amorphous 10:1:1 indium-gallium-zinc oxide, O atom (bonded to 3 In at 2.06 to 2.12 Å) (the lower in coupling of 2 such), defect-free, quenched sample 6; r2SCAN (remark: such values missed their lab check; a learned potential made the glass); electric quadrupole coupling constant C_Q of the O-17 nucleus: 4.38 MHz; EFG tensor asymmetry: 0.19
amorphous In-Ga oxide (In:Ga = 1:5), O atom (bonded to 3 Ga at 1.87 to 1.93 Å), defect-free, quenched sample 8; HSE06 on r2SCAN geometries (remark: such values missed their lab check; a learned potential made the glass); electric quadrupole coupling constant C_Q of the O-17 nucleus: 7.42 MHz
amorphous 2:1:3 indium-gallium-zinc oxide, O atom (bonded to 2 In, 1 Ga and 1 Zn; 3.74 Å from the defect) at interstitial H (charge -1; as H on metal; nearest metals In at 1.9 Å, In at 2.0 Å, In at 3.0 Å, Zn at 3.5 Å and Zn at 3.6 Å); r2SCAN (remark: such values missed their lab check; a learned potential made the glass; usually not the lowest form at this charge; includes a lasting rearrangement of the glass); electric quadrupole coupling constant C_Q of the O-17 nucleus: -1.76 MHz; EFG tensor asymmetry: 0.57
amorphous Ga-Zn oxide (Ga:Zn = 1:1), O atom (of a hydroxyl; neighbours Ga at 1.83 Å (which has 4 O), Ga at 2.04 Å (5 O); H at 0.968 Å; 0.97 Å from the defect) at an O vacancy holding two H (charge +2; as one H on metal and a hydroxyl; the missing O was bonded to 2 Ga and 1 Zn; nearest metals Ga at 1.7 Å, Ga at 1.9 Å, Zn at 2.3 Å, Zn at 2.7 Å and Ga at 3.4 Å); LAK on r2SCAN geometries (remark: such values missed their lab check; a learned potential made the glass); electric quadrupole coupling constant C_Q of the O-17 nucleus: 7.26 MHz; EFG tensor asymmetry: 0.89
amorphous Ga-Zn-O with Ga:Zn = 2:1, O atom (bonded to 2 Ga and 1 Zn; 3.38 Å from the defect) at interstitial H (charge -1; as a hydroxyl; nearest metals Ga at 2.4 Å, Zn at 2.7 Å, Ga at 2.8 Å, Ga at 3.0 Å and Ga at 3.0 Å); HSE06 on r2SCAN geometries (remark: such values missed their lab check; a learned potential made the glass; metals trap two of the electrons); electric quadrupole coupling constant C_Q of the O-17 nucleus: 6.22 MHz
amorphous Ga-Zn-O with Ga:Zn = 1:2, O atom (bonded to 4 Zn; 3.93 Å from the defect) at interstitial H (charge -1; as H on metal; nearest metals Ga at 1.6 Å, Zn at 1.7 Å, Zn at 2.8 Å, Ga at 3.1 Å and Zn at 3.4 Å); HSE06 on r2SCAN geometries (remark: such values missed their lab check; a learned potential made the glass; usually not the lowest form at this charge; includes a lasting rearrangement of the glass); electric quadrupole coupling constant C_Q of the O-17 nucleus: -1.37 MHz
amorphous In-Zn-O with In:Zn = 1:2, O atom (bonded to 4 In; 4.00 Å from the defect) at an O vacancy with one H 2.4 Å away (charge -1; as H on metal; the missing O was bonded to 2 In and 2 Zn; the metals nearest to the vacant site are In at 1.8 Å, Zn at 2.2 Å, In at 2.4 Å, Zn at 2.4 Å and Zn at 3.5 Å); LAK on r2SCAN geometries (remark: such values missed their lab check; a learned potential made the glass; it may ionize in a larger cell; metals trap two of the electrons, and in HSE06 such forms are almost never as stable as charge +1); electric quadrupole coupling constant C_Q of the O-17 nucleus: 2.15 MHz
low-density a-InGaZnO4 (ρ = 4.75 g/cm³), O atom (bonded to 3 In; 2.54 Å from the defect) at an O vacancy (charge 0; the missing O was bonded to 2 In and 1 Ga; nearest metals Ga at 1.4 Å, In at 2.0 Å, In at 2.0 Å, Ga at 3.1 Å and Zn at 3.1 Å); HSE06 on r2SCAN geometries (remark: such values missed their lab check; a learned potential made the glass); electric quadrupole coupling constant C_Q of the O-17 nucleus: 5.53 MHz
a-In2O3, O atom (bonded to 4 In; 3.92 Å from the defect) at an O vacancy with one H 2.8 Å away (charge -1; as H on metal; the missing O was bonded to 4 In; the metals nearest to the vacant site are In at 1.8 Å, In at 2.1 Å, In at 2.1 Å, In at 2.6 Å and In at 3.7 Å); LAK on r2SCAN geometries (remark: such values missed their lab check; a learned potential made the glass; it may ionize in a larger cell; metals trap two of the electrons, and in HSE06 such forms are almost never as stable as charge +1); electric quadrupole coupling constant C_Q of the O-17 nucleus: 0.83 MHz
amorphous 2:3:1 indium-gallium-zinc oxide, O atom (bonded to 1 In, 2 Ga and 1 Zn; 3.50 Å from the defect) at an O vacancy holding one H (charge -1; as H on metal; the missing O was bonded to 2 In and 2 Ga; nearest metals In at 1.6 Å, In at 2.1 Å, Ga at 2.2 Å, Ga at 2.3 Å and Zn at 3.4 Å); LAK on r2SCAN geometries (remark: such values missed their lab check; a learned potential made the glass; metals trap two of the electrons, and in HSE06 such forms are almost never as stable as charge +1; the sign means little, as η is near 1); electric quadrupole coupling constant C_Q of the O-17 nucleus: 2.04 MHz
amorphous 3:2:1 indium-gallium-zinc oxide, O atom (bonded to 3 In and 1 Ga; 3.19 Å from the defect) at an O vacancy holding one H (charge -1; as H on metal; the missing O was bonded to 1 In, 1 Ga and 1 Zn; nearest metals Zn at 1.9 Å, Ga at 1.9 Å, In at 2.2 Å, Ga at 3.2 Å and In at 3.7 Å); r2SCAN (remark: such values missed their lab check; a learned potential made the glass; metals trap two of the electrons, and in HSE06 such forms are almost never as stable as charge +1; the sign means little, as η is near 1); electric quadrupole coupling constant C_Q of the O-17 nucleus: -3.08 MHz; EFG tensor asymmetry: 0.94
amorphous In-Ga-O with In:Ga = 1:1, O atom (bonded to 2 In and 2 Ga; 3.35 Å from the defect) at an O vacancy holding one H (charge -1; as H on metal; the missing O was bonded to 2 In and 2 Ga; nearest metals Ga at 2.3 Å, In at 2.3 Å, Ga at 2.5 Å, In at 2.7 Å and Ga at 2.8 Å); HSE06 on r2SCAN geometries (remark: such values missed their lab check; a learned potential made the glass; it may ionize in a larger cell; metals trap two of the electrons, and in HSE06 such forms are almost never as stable as charge +1); electric quadrupole coupling constant C_Q of the O-17 nucleus: -3.49 MHz